First-principles data

Formula	Symmetry	Theory	Phonon-limited resistivity at 300 K, with spin-orbit coupling [μΩ cm]	Mean free path of electrons at 300 K, with spin-orbit coupling [nm]
Li2PdPtH2	Pmmm, no. 47	phonons alone in PBEsol, at 300 K, with spin-orbit coupling	3.79	25.6
Ba2Pt	R-3m, no. 166	phonons alone in PBEsol, at 300 K, with spin-orbit coupling	27.14	15.2
AuCdSn	F-43m, no. 216	phonons alone in PBEsol, at 300 K, with spin-orbit coupling	8.54	16.1
Li2PtH2	Immm, no. 71	phonons alone in PBEsol, at 300 K, with spin-orbit coupling	7.50	39.5
NaMg2Pd2Pt	P4/mmm, no. 123	phonons alone in PBEsol, at 300 K, with spin-orbit coupling	3.51	39.6
PdTl	P6/mmm, no. 191	phonons alone in PBEsol, at 300 K, with spin-orbit coupling	16.94	9.8
Pd2Hg	Immm, no. 71	phonons alone in PBEsol, at 300 K, with spin-orbit coupling	2.95	35.0
CsThAu4	P6/mmm	phonons alone in PBEsol, at 300 K, with spin-orbit coupling	22.51	7.7